Mn-doped 4H-SiC (P6₃mc, 1.56% of Si sites substituted, 7.6×10²⁰ cm⁻³), periodic neutral impurity centers of 3m symmetry, pseudo-cubic site with a first shell of 4 C, pristine r2SCAN lattice vectors, non-SOC calculation | HSE06 on r2SCAN geometries (remark: not checked against measurements; another form is close in energy, and other methods may prefer it; one dopant per cell can't show mixed charge states) | no. of free carriers per dopant (host conduction or valence band) 0.00
a Ga dangling bond (backed by two Sb and one O) near the interface of Al2O3 on Ga-terminated GaSb(001), 0.0 Å into the GaSb from interface 1, the upper cation-terminated (001) face of GaSb against Al2O3 | DFT-HSE06 (remark: one site in one model; a metastable level; this method failed its lab check on Si and SiC) | thermodynamic transition level (+1/0), energy below the conduction band edge of GaSb 0.11 eV | +1/0 trap level above the valence band edge of amorphous Al₂O₃ 3.52 eV | Ec − E(+1/0), amorphous Al₂O₃ 1.91 eV | thermodynamic transition level (0/-1), energy below the conduction band edge of GaSb 0.27 eV
diamond (C), tungsten on a lattice site (W(C)), spin magnetic moments of 1 and 2 μB in charge states +1 and 0, respectively | DFT-HSE06 (remark: such values missed their lab check) | PL band width W(0 K) for electron capture by the +1 state 0.20 eV | luminescence band width at 0 K for capture of a hole by the defect with charge 0 0.16 eV
COOH* on Ir(111) at an EtCp precoverage of 1.2 nm⁻², slab area 1.61 × 10⁻¹⁴ cm² per cell | optB88-vdW//rev-vdW-DF2 (remark: the same calculation in rev-vdW-DF2 missed its lab check on clean surfaces) | E_f [H₂O(g)/CH₄(g)/H₂(g) reference] 0.86 eV